Computed values

According to r2SCAN meta-GGA, Tc2CoRu (Pmmn) (remark: the magnetic order is undecided) has a magnetic moment per atom of 0.00 Bohr magnetons per atom.

At the r2SCAN+rVV10 level, C8P4N12S8 (P-1) shows a magnetic moment per atom of 0.00 Bohr magnetons per atom.

According to r2SCAN+rVV10, Na3AlTe3 (P21/c) has a magnetic moment per atom of 0.00 Bohr magnetons per atom.

At the r2SCAN+U level, Y7GeW8O32 (P1) shows a magnetic moment per atom of 0.00 Bohr magnetons per atom.

According to r2SCAN+rVV10, Sc16Sb15Te (Im-3m) has a magnetic moment per atom of 0.00 Bohr magnetons per atom.

At the vdW-DF3-opt2 level, Ba8Zr3TiSe2S14 (Cmmm) shows a magnetic moment per atom of 0.00 Bohr magnetons per atom.

At the r2SCAN meta-GGA level, PdSn2 (Pm-3m) shows a magnetic moment per atom of 0.00 Bohr magnetons per atom.

According to r2SCAN+rVV10, HfGe2MoTe3O2F16 (P1) has a magnetic moment per atom of 0.00 Bohr magnetons per atom.

According to r2SCAN+rVV10, MgCdSn2P4 (I-4) has a magnetic moment per atom of 0.00 Bohr magnetons per atom.

At the r2SCAN+rVV10 level, zinc-blende lead telluride shows a magnetic moment per atom of 0.00 Bohr magnetons per atom.

According to r2SCAN meta-GGA, Hf3TaWSi3N (P-6c2) has a magnetic moment per atom of 0.00 Bohr magnetons per atom.

According to r2SCAN meta-GGA, Sc3Hf3C5 (C2/m) (remark: the magnetic order is undecided) has a magnetic moment per atom of 0.08 Bohr magnetons per atom.

According to DFT (PBEsol), La6NbO12 (R-3) has a magnetic moment per atom of 0.05 Bohr magnetons per atom.

At the r2SCAN meta-GGA level, GdAl3 (Pm-3m) shows a magnetic moment per atom of 0.00 Bohr magnetons per atom.

According to r2SCAN meta-GGA, BaPt2Sn (Pmmn) has a magnetic moment per atom of 0.00 Bohr magnetons per atom.

At the r2SCAN meta-GGA level, Sc2Hf14Ga5C10Br (P6_3/mmc) shows a magnetic moment per atom of 0.00 Bohr magnetons per atom.